First-principles data

Within DFT-r2SCAN, Ti2WSi2 (space group P4/mbm) (remark: metallic, and in good metals electrons carry most of the heat) is found to have an electronic part of the thermal conductivity at 300 K derived from the electrical resistivity via the W–F law of 23 W m-1 K-1, a B/G ratio of 1.54, a speed of sound (longitudinal) of 6.86 km s⁻¹, a speed of sound (transverse waves) of 4.05 km s⁻¹, a mean sound velocity vm of 4.49 km s⁻¹, a T_Debye of 546 K and a minimum lattice contribution to the thermal conductivity of 1.4 W m-1 K-1.
Bi3TeSe3 (space group P21/m) was studied in DFT-HSE06, where its bandgap calculated with spin–orbit coupling (SOC) equals 0.00 eV.
Within DFT-r2SCAN, La2AgZn3Ge4 (space group P-4m2) is found to have a Zn 3d orbital occupancy per atom of 9.9, an occupied Zn 3d band center relative to the Fermi level of -8.10 eV, a Ge 4s orbital occupancy per atom of 1.6, an occupied Ge 4s band center relative to the Fermi level of -8.89 eV, a Ge 4p orbital occupancy per atom of 3.3 and an occupied Ge 4p band center relative to the Fermi level of -3.24 eV.
Within DFT-r2SCAN, rhombohedral Mg₃MoO₆ (space group R3, no. 146) is found to have a band gap pressure coefficient of 7.5 meV/GPa, a computed bandgap volume deformation potential αV of -1.13 eV, a computed derivative of the smallest direct gap with respect to ln V of -1.21 eV and a bulk modulus under hydrostatic loading of 150 GPa.
cubic KBaRhF₆ (space group F4̄3m, no. 216) was studied in DFT-r2SCAN, where its ΔE_hull equals 4 meV/atom, its E_coh equals 4.46 eV per atom and its density equals 4.84 g cm⁻³.
monoclinic LiMoF₆ (space group C2/m, no. 12) was studied in DFT-HSE06, where its computed E_gap equals 2.2 eV.
Within r²SCAN+rVV10, monoclinic CePuBr₅ (space group P2₁/m, no. 11) is found to have an E_form of -2.0 eV per atom.
tetragonal EuPd₂Si₂ (space group I4/mmm, no. 139) was studied in DFT-r2SCAN, where its lightness (L*) equals 79, its colour parameter a* equals 2, its yellowness (b*) equals 21 and its CIELAB chroma C* equals 21.
Within r²SCAN+rVV10, trigonal Mg₂GeBr₆ (space group P3̄1m, no. 162) is found to have a band gap pressure coefficient of -89.4 meV/GPa, a computed bandgap volume deformation potential αV of 1.63 eV, a computed derivative of the smallest direct gap with respect to ln V of 1.63 eV and a bulk modulus under hydrostatic loading of 18.2 GPa.
monoclinic strontium metavanadate (space group C2/c, no. 15) was studied in DFT-r2SCAN, where its absolute value of eQV_zz/h at the vanadium nucleus equals 3.97 MHz and its highest pure quadrupole resonance frequency of vanadium equals 0.817 MHz.
Within DFT-r2SCAN, trigonal Ag₇Au₃Ga (space group P3m1, no. 156) is found to have a computed E_gap of 0.0 eV.
triclinic ZnGa₂Te₂Se₂ (space group P1, no. 1) was studied in r²SCAN+rVV10, where its C24 equals -8.0 GPa, its C25 equals 0.9 GPa, its C26 equals 0.5 GPa, its C34 equals -7.3 GPa, its C35 equals -0.6 GPa and its C36 equals 0.0 GPa.